First-principles data

transition-state theory on optB88-vdW//r²SCAN+rVV10 predicts that (cyclopentadienyl)tris(dimethylamido)zirconium adsorbed on a full inhibitor layer of butanethiol (bound by BuSH + OH* → C4H9S* + H2O; 3.3 per nm²) on amorphous HfO2 with 6.7 OH per nm² (1.19 nm² cell) (remark: not checked against measurements; one patch of a glass that a learned potential made; with estimated vibrations) has an Arrhenius E_des for intact molecular desorption at 250 °C of 0.99 eV, a decadic logarithm of the molecular desorption rate constant in s⁻¹ at 150 °C of 7.2, a decadic logarithm of the molecular desorption rate constant in s⁻¹ at 250 °C of 9.5 and a decadic logarithm of the molecular desorption rate constant in s⁻¹ at 350 °C of 11.0.